rev-vdW-DF2 predicts that the elementary step Ti(C<sub>2</sub>H<sub>5</sub>)(CH<sub>3</sub>)Cl<sub>2</sub>(ads) + H(ads) → Ti(CH<sub>3</sub>)Cl<sub>2</sub>(ads) + C<sub>2</sub>H<sub>6</sub>(ads) on the Al-terminated (110) surface of Al<sub>3</sub>Ti (remark: this method puts whole depositions too far uphill) has a reaction energy (each species adsorbed separately) of -0.24 eV.
DD-PBE0 on HSE06 geometries predicts that a La substitutional on Zr (LaZr) in monoclinic ZrO<sub>2</sub> in P2<sub>1</sub>/c (charge 0, spin 1/2, about C1 symmetry, nucleus: Zr with 7 O at 2.03 to 2.33 Å, 3.93 Å from the atom with the most spin) (remark: a lower, rearranged state exists; the isotropic part is numerically unsure by about 3 MHz; the isotropic part lacks core polarization) has an isotropic ⁹¹Zr hyperfine coupling a of -6.05 MHz.
ωB97M-V without VV10//ωB97X-D3(BJ) gives gaseous GaFCl (name: chlorofluorogallium) a dipole moment of 2.23 D.
ωB97M(2)//PBE0-D3(BJ) gives the gas-phase reaction HMe-amd → CH3NHC(CH3)N + CH3 (HMe-amd: N,N'-dimethylacetamidine) a reaction enthalpy at 298 K of 328.0 kJ/mol.
HSE06 at r2SCAN's lattice gives C on Si's site next to a vacancy of Si in beta-Si3N4 in P63/m (charge -4, C1 symmetry, local vibrational mode: the highest of 2 found about its light atoms, mainly a stretch of N-C) (remark: the structure may be metastable in r2SCAN; further local modes may be missing) a harmonic wavenumber of 1717 cm-1.
r2SCAN predicts that a free-standing [010] NW (diameter 1.28 nm) of nickel silicide NiSi in Pnma (36-atom Ni<sub>18</sub>Si<sub>18</sub> repeat unit) has a share of the bulk's bonds lost in the ideal cut (bonds of up to 2.72 Å) of 19 % and a share of undercoordinated atoms in the ideal cut of 53 %.
scalar-relativistic LDA predicts that an isolated pair of neutral K and Zr atoms (lowest electronic state found, head-on collision, by centre-of-mass energy) (remark: not checked against measurements) has a distance of closest approach (at 1000 eV) of 0.556 Å and a distance of closest approach (at 3000 eV) of 0.3811 Å.
r2SCAN predicts that a Ge substitutional on Al (GeAl) in Ru-Al compound RuAl in Pm-3m (remark: not checked against measurements) has a solution energy (against bulk Ge and bulk Al) of 0.53 eV.
optB88-vdW//rev-vdW-DF2 gives splitting of (CH<sub>3</sub>)<sub>3</sub>CNH<sub>2</sub>* into CH<sub>3</sub>C(CH<sub>3</sub>)CH<sub>3</sub>* + NH<sub>2</sub>* on the mixed nitrogen/titanium-terminated TiN(100) surface (remark: the same calculation in rev-vdW-DF2 missed its lab check) an activation barrier from the adsorbed reactant of 1.68 eV and an energy of the transition state relative to the gas-phase reactant of 0.49 eV.
r2SCAN+rVV10 predicts that the reaction Si-O + HBr → Si-Br + H-O of one molecule with one Si-O bond in porous OSG (SiCOH) with CH3/Si = 2/3 (Si<sub>27</sub>C<sub>18</sub>O<sub>45</sub>H<sub>54</sub> cell) (TS structure, for one Si–O bond (1.64 Å, Si–O–Si angle 128°) chosen for a low-lying TS, with 3 O and 1 C around the attacked Si and 2 Si around the leaving O) (remark: the glass is a bond-switching model) has a distance from the attacked Si to the leaving O of 1.89 Å, a distance from the attacked Si to the molecule's Br of 2.70 Å, a distance from the molecule's Br to the transferred H of 2.07 Å and a distance from the leaving O to the transferred H of 1.01 Å.
r2SCAN+rVV10 predicts that the reaction SiH3* → SiH2* + H* (decomposition of an adsorbed fragment; the group's H moves to a surface Ge atom that is bonded to its site, and its Si atom bonds to a surface Ge atom that is bonded to its site) at neighbouring atoms of two dimers in one row (Ge-SiH3 and Ge-H) on otherwise adsorbate-free Ge(001)-(2×1) (2.56 nm² supercell) has a zero-point correction to the activation barrier of -0.06 eV.
PBE0-D3(BJ)//ωB97X-D3(BJ) gives the reaction PF<sub>2</sub>Cl(g) + e⁻ → PF<sub>2</sub>⁺(g) + Cl⁻(g) + e⁻ (remark: not checked against measurements) a thermochemical threshold energy at 0 K of 9.15 eV.
ωB97M-V//ωB97X-D3(BJ) predicts that cleavage of free C<sub>2</sub>F<sub>3</sub>Cl⁺ into CFCl and CF<sub>2</sub> with the charge remaining on CFCl (parent molecule: chlorotrifluoroethylene) (remark: not checked against measurements) has a dissociation energy at 0 K of 4.05 eV.
LAK on r2SCAN geometries gives an O atom (bonded to 3 In and 1 Ga; 3.83 Å from the defect) at interstitial H (charge -1; as H on metal; nearest metals Ga at 1.8 Å, In at 1.8 Å, In at 2.9 Å, Ga at 3.0 Å and Ga at 3.3 Å) in amorphous In-Ga oxide (In:Ga = 2:1) (remark: such values missed their lab check; a learned potential made the glass; usually not the lowest form at this charge) a quadrupole coupling C_Q of ¹⁷O of -1.35 MHz.
ωB97M-V//ωB97X-D3(BJ) gives the gas-phase dissociation SiCl3(NHMe) → SiCl2(NHMe) + Cl (remark: not checked against measurements) a bond dissociation energy at 0 K of 4.84 eV.
r2SCAN+rVV10 predicts that the reaction BCl3 → BCl2* + Cl* on bare Si(100), with buckled dimers (p(2×2)) (1.18 nm² cell) has a length of the new B-Si bond in the product of 2.01 Å and a length of the new Cl-Si bond in the product of 2.08 Å.
B2GP-PLYP-D3(BJ)//ωB97X-D3(BJ) gives the dissociation of an isolated AlH<sub>3</sub>(PH<sub>3</sub>) molecule into AlH<sub>2</sub>(PH<sub>3</sub>) and H⁻ upon capture of a free electron (remark: not checked against measurements) a thermochemical threshold energy at 0 K of 3.01 eV.
transition-state theory on ωB97M(2)//PBE0-D3(BJ) predicts that the gas-phase reaction In(NEt2)3 → InH(NEt2)2 + EtN=CHMe (remark: not checked against measurements) has a log10 of the high-pressure rate constant in s⁻¹ (200 °C) of -3.6, a log10 of the high-pressure rate constant in s⁻¹ (300 °C) of -0.7 and a log10 of the high-pressure rate constant in s⁻¹ (400 °C) of 1.4.
r2SCAN+rVV10 gives hexafluoroacetylacetone (enol) adsorbed on fluorinated monoclinic HfO2(001), with 7.6 bridging F per nm² (coverage 0.95 per nm², intact) (remark: one of several forms of this termination; the surface is metastable, as it has a lower form; at best metastable, as a reacted form is lower in r2SCAN+rVV10) a net Bader charge on the adsorbate of -0.18 e and a vacuum level shift on adsorption of -0.13 eV.
rev-vdW-DF2 predicts that N<sub>2</sub>O(ads) → N<sub>2</sub>(ads) + O(ads) on the Ru(0001) surface (remark: not checked against measurements) has a reaction energy (each species adsorbed separately) of -2.83 eV.
r2SCAN+rVV10 gives Lu-doped wurtzite AlN with Lu on 8.33% of cation sites ((0001) film, +1% biaxial strain, one Al<sub>44</sub>Lu<sub>4</sub>N<sub>48</sub> SQS) a volume per cation site of 21.88 Å³, a c/a ratio of 1.560, a mean internal parameter u of 0.3875 and a mean in-plane stress (positive if tensile) of 4.1 GPa.
r2SCAN ΔSCF on r2SCAN+rVV10 geometries predicts that a Cl atom (bonded to In; accepting an H bond from O; one of 3 alike) of intact adsorbed InCl3 on α-cristobalite SiO<sub>2</sub> (101) with silanol number α<sub>OH</sub> = 4.9 nm⁻² (single silanols) (adsorption density 0.61 nm⁻²) (remark: its lab check passed, but had no case like this) has a core-level Cl 2p3/2 binding energy (from the vacuum level of the adsorbate-free surface, calibrated to one measured line) of 204.89 eV.
ωB97M-V//ωB97X-D3(BJ) gives the gas-phase dissociation GaH(NMe3) → GaH + NMe3 (remark: not checked against measurements) a bond dissociation energy at 0 K of 0.57 eV.
rev-vdW-DF2//r2SCAN+rVV10 gives the reaction Cl* + Si2H6 → H* + SiH2(SiH3)Cl on chlorine-passivated Si<sub>0.5</sub>Ge<sub>0.5</sub>(100)-(2×1) surface with a single Cl on every dimer atom (surface cell area 1.22 nm²) (remark: r2SCAN+rVV10 missed its lab check on barriers; a lower path may exist; a lower, reacted state exists; one random arrangement of the alloy) an activation barrier (from the adsorbed state) of 1.33 eV.
r2SCAN+rVV10 predicts that H<sub>2</sub>Se on unpassivated, bare Ir(111) (undissociated, 0.98 molecules/nm²) (remark: at best metastable, as a reacted form is lower in r2SCAN+rVV10) has a deformation energy of the surface of 0.08 eV, a deformation energy of the adsorbate of 0.01 eV, an interaction energy of the deformed adsorbate and surface of -1.36 eV, a nonlocal dispersion term of the adsorption energy of -0.28 eV, a zero-point energy change on adsorption of 0.07 eV and a highest harmonic wavenumber of the adsorbate of 2276 cm-1.
ωB97M-V//ωB97X-D3(BJ) gives gas-phase fragmentation of the WFCl<sub>3</sub>⁻ anion to WFCl<sub>2</sub>⁻ and atomic chlorine (remark: not checked against measurements; a ground state's spin is unsure) a dissociation energy at 0 K of 4.60 eV.
optB88-vdW//PBE0-D3(BJ) predicts that the gas-phase reaction Rh(EtCp)(cod) → RhH(cod) + cyclo[C(CHCH3)CHCHCHCH] (cod: 1,5-cyclooctadiene) (remark: the same calculation in ωB97M-V missed its lab check on main-group barriers) has an activation enthalpy at 298 K (one step) of 293.6 kJ/mol.
r2SCAN+rVV10 gives Ga-doped wurtzite Al<sub>0.67</sub>Sc<sub>0.33</sub>N with Ga on 33.3% of cation sites (unstressed, disorder represented by a single Sc<sub>16</sub>Al<sub>16</sub>Ga<sub>16</sub>N<sub>48</sub> quasirandom cell) (remark: this method missed its lab check) an optical permittivity perpendicular to c of 5.35 and an optical permittivity along c of 5.54.
rev-vdW-DF2 gives MoO<sub>2</sub>(NH<sub>3</sub>)Br* dissociation to MoO<sub>2</sub>Br* + NH<sub>3</sub>* on β-Mo<sub>2</sub>N(001) (Mo/N termination) (remark: this method puts whole depositions too far uphill; the program warned about an electronic state) a reaction energy (each species adsorbed separately) of -0.08 eV.
PBE0-D3(BJ)//ωB97X-D3(BJ) gives gaseous CoMe2 (name: dimethylcobalt) (remark: not checked against measurements; not a one-electron transition, so may not be a spectrum's first strong band) a vertical ionization energy of 8.50 eV.
ωB97M-V/C-PCM//B3LYP-D4 with no outer waters predicts that the aqueous-phase ligand exchange [Cu(H<sub>2</sub>O)<sub>4</sub>]⁺ + C<sub>2</sub>O<sub>4</sub>²⁻ → [Cu(C<sub>2</sub>O<sub>4</sub>)(H<sub>2</sub>O)]⁻ + 3 H<sub>2</sub>O (ligand, in any protonation state: oxalate) (remark: the same calculation in ωB97M-V/SMD missed its lab check) has a log10 of the binding constant at 25 °C of 13.0.
binary-encounter-Bethe (BEB) theory on Hartree-Fock orbitals with an ωB97M-V threshold gives gaseous V(NH2)2 (name: diamidovanadium) (remark: not checked against measurements; Hartree-Fock's electronic state may differ from DFT's) a peak total electron-impact ionization cross section of 9.33 Å² and an electron energy at the peak of the ionization cross section of 78 eV.